OFR2 gives SrCoNiP2 (space group I-4m2) a D(E) averaged from about 0.2 eV below to about 0.2 eV above E_F of 0.764 states/eV per atom, a spin polarization around the Fermi energy of -19.53 % and a maximum spin magnetic moment on a single atom of 0.670 μ_B.

HSE06+D3(BJ) predicts that Pb substituting for Sn in TiSnTaSe6 (space group P3m1) (site fraction 1/4) has a substitution energy of 1.5 eV.

When undoped CdS (cubic, F-43m) is measured, the band gap is 2.5 eV (298 K). B3PW91 gives Pb substituting for Cd in cubic CdS (space group F-43m) (site fraction 1/16) a calculated largest energy gap near the Fermi level of 2.071 eV and a calculated occupied-unoccupied gap of 2.071 eV.

r2SCAN meta-GGA predicts that the (100) surface of Ti5PtZn2 (space group I4/mmm) (7.6 Å film) has a calculated VBM–CBM gap of 0.0 eV.

GAM predicts that the (10-11) surface of CaMg6Zn6 (space group P6/mmm) (12.6 Å film) has a work function Φ of 3.7 eV.

HSE06+D3(BJ) predicts that Sb substituting for Se (next to 3 Mo) in NbMo3S4Se4 (space group Pmm2) (site fraction 1/8) (remark: doubtful: it includes the strain energy of another functional's geometry) has a substitution energy of 2.0 eV.

GGA-PBEsol predicts that BaSr2Mg2In2 (space group R-3m) has a formation energy from the elements of -0.3 eV/atom.

HSE06 hybrid DFT predicts that Sb substituting for Se (next to 1 Cd and 3 Zn) in Cd2Zn5S5Se2 (space group R3m) (25% Sb) has a calculated occupied-unoccupied gap of 0.000 eV.

GGA-PBEsol gives the PbZrO3 (110) surface (space group P2_1/c) (8.7 Å thin film) a surface formation energy of 0.8 J/m2.

optB88-vdW predicts that Se substituting for Sb (next to 3 Ca, 1 Hf and 2 Zr) in Ca2HfZrSb4 (space group P2/m) (site fraction 1/16) has a D(E) averaged from about 0.4 eV below to about 0.4 eV above E_F of 0.284 states/eV per atom.

HSE06 hybrid DFT predicts that the Nb4VGa3 (101) surface (space group I4/mcm) (6.7 Å thin film) has a calculated VBM–CBM gap of 0.0 eV.

r2SCAN+rVV10 predicts that Pd substituting for Ni (site 3 of 3) in Pt6Ni5P (space group Immm) (10% Pd) has a D(E) averaged from about 0.4 eV below to about 0.4 eV above E_F of 0.817 states/eV per atom, a spin polarization around the Fermi energy of -55.48 %, a net spin magnetisation per cell of 10.75 μ_B and a maximum spin magnetic moment on a single atom of 1.094 μ_B.

optB88-vdW predicts that Ga substituting for In in Mg7In (space group Fm-3m) (site fraction 1/8) (remark: doubtful) has a D(E) averaged from about 0.4 eV below to about 0.4 eV above E_F of 0.388 states/eV per atom.

HSE06 hybrid DFT predicts that Y3CTe (space group Cmcm) has a D(E) averaged from about 0.2 eV below to about 0.2 eV above E_F of 0.505 states/eV per atom.

SevenNet-0 (machine-learned potential) gives the neutral S vacancy (site 3 of 5) in Mg2Zn4S5Se (space group Cm) (36-atom cell, chemical potentials of the pure elements) a ΔE_f of 4.1 eV.

AM05 gives Ca2MgCu3Sn4 (space group C222) a D(E) averaged from about 0.4 eV below to about 0.4 eV above E_F of 0.357 states/eV per atom.

HSE06 hybrid DFT gives neutral Sb on the P site in La2Ni2SbP (space group P-6m2) (periodic cell with 24 atoms) a D(E) averaged from about 0.4 eV below to about 0.4 eV above E_F of 0.343 states/eV per atom.

GGA-PBEsol gives the (110) surface of Ca2AgIn (space group Pmma) (9.1 Å film) a surface formation energy of 0.8 J/m2.

r2SCAN meta-GGA gives a neutral C interstitial in Ti6AuAs2 (space group P31m) (27-atom cell) a largest host-atom relaxation distance of 0.255 Å.

HISS gives NbPd2Al (space group P4/mmm) a D(E) averaged from about 0.4 eV below to about 0.4 eV above E_F of 0.473 states/eV per atom.

HSE12 predicts that the NaC (010) surface (space group Immm) (8.1 Å thin film) has an electron affinity (EA) of 1.5 eV.

HSE06 hybrid DFT gives a (110) film of MgZrAg (about 12 Å thick (on the ordered crystal's own axes), with Au for the outermost Ag) a D(E) averaged from about 0.2 eV below to about 0.2 eV above E_F of 0.493 states/eV per atom.

optB86b-vdW gives the Pd2NiAu (110) surface (space group P4/mmm) (7.9 Å thin film) a D(E) averaged from about 0.2 eV below to about 0.2 eV above E_F of 1.294 states/eV per atom, a spin polarization around the Fermi energy of -70.06 % and a maximum spin magnetic moment on a single atom of 0.937 μ_B.

PET-OMAD-S (machine-learned potential) predicts that the neutral As vacancy in InGaNAs (space group Pmm2) (32-atom cell, chemical potentials of the pure elements) has a ΔE_f of -0.4 eV.